First-principles data

CsAlTe₂ (space group C2/c) by LDA (remark: doubtful: it includes the strain energy of another functional's geometry) => ΔH_f -0.79 eV/atom
MnRhCoGe (space group F4̄3m) by HSE06 => ΔH_f -0.57 eV/atom
Li₃Lu₃SeS₅ (space group Cm) by optB86b-vdW (remark: doubtful: it includes the strain energy of another functional's geometry) => ΔH_f -1.95 eV/atom
Au₅Zn₂ (space group C2/c) by PET-OMAD-S (machine-learned potential) => ΔH_f -0.16 eV/atom
RbHI₂ (space group I4/mcm) by r²SCAN-L => ΔH_f -0.97 eV/atom
MgLaCu₂Ga₂ (space group P3̄m1) by SG4 (remark: doubtful: it includes the strain energy of another functional's geometry) => ΔH_f -0.39 eV/atom
Ba₄SeSTe₂ (space group Pmm2) by PBEsol => ΔH_f -1.92 eV/atom
Sc₃Zr₂Co₂ (space group C2/m) by SevenNet-l3i5 (machine-learned potential) => ΔH_f -0.25 eV/atom
AlB₃N₂P₂ (space group Cm) by SevenNet-0+D3(BJ) (machine-learned potential) => ΔH_f -0.35 eV/atom
CaPdCuGa (space group R3m) by r2SCAN => ΔH_f -0.52 eV/atom
CaAg4P2 (space group P42/mnm) by PET-MAD-S 1.6 (machine-learned potential) => ΔH_f -0.35 eV/atom
HfAuCuIn (space group F4̄3m) by optB88-vdW (remark: doubtful: it includes the strain energy of another functional's geometry) => ΔH_f -0.28 eV/atom
Mg₂ZnS₂Se (space group Cmc2₁) by r2SCAN => ΔH_f -1.38 eV/atom
MgSc3Pd2 (space group P4/mmm) by PBEsol => ΔH_f -0.60 eV/atom
LaCuO₃ (space group P2₁/c) by PBEsol => ΔH_f -1.97 eV/atom
ZrTiTa2Sn2Te12 (space group P1) by rVV10 => ΔH_f -0.36 eV/atom
InAl3As3Sb (space group Cm) by mBEEF (remark: doubtful: it includes the strain energy of another functional's geometry) => ΔH_f -0.48 eV/atom
LaPd₂GaGe (space group P4/nmm) by HSE06 (remark: doubtful: it includes the strain energy of another functional's geometry) => ΔH_f -1.00 eV/atom
Ba₂SeTe (space group R3̄m) by PBEsol => ΔH_f -1.92 eV/atom
TiTaO4 (space group P21/c) by r2SCAN => ΔH_f -3.14 eV/atom
V₈Ru (space group I4/mmm) by MS-PBEl (remark: doubtful: it includes the strain energy of another functional's geometry) => ΔH_f -0.18 eV/atom
SrMg2InSn (space group I4mm) by BEEF-vdW (remark: doubtful: it includes the strain energy of another functional's geometry) => ΔH_f -0.35 eV/atom
Ca₂AlF₈ (space group C2/m) by WC (remark: doubtful: it includes the strain energy of another functional's geometry) => ΔH_f -3.36 eV/atom
InSbSTe₂ (space group Pm), free-standing 2D crystal, 1 layer by r²SCAN+D3(BJ) => ΔH_f -0.30 eV/atom